First-principles data

According to DD-PBE0 on HSE06 geometries, In on P's site in zinc-blende InP in F-43m (charge +3, spin 1/2, about Cs symmetry) (remark: this charge is never the stable one) has a N↑ − N↓ summed over all In atoms of 0.62 electrons and a N↑ − N↓ summed over all P atoms of 0.38 electrons.